{"compound": "Li2Ca2Ta3O10", "space_group": "I4/mmm", "system": "r2SCAN structure", "method": "r²SCAN + Boltzmann transport with a constant mean free path", "remark": "not checked against measurements", "transverse orbital magnetoresistance ratio averaged over three axes for field times mean free path of 100 T nm [%]": 0.73, "transverse orbital magnetoresistance ratio averaged over three axes for field times mean free path of 1000 T nm [%]": 44, "longitudinal orbital MR ratio [ρ(B) − ρ(0)]/ρ(0) at Bℓ = 100 T nm, three-axis mean [%]": 0.052, "longitudinal orbital MR ratio [ρ(B) − ρ(0)]/ρ(0) at Bℓ = 1000 T nm, three-axis mean [%]": 0.45}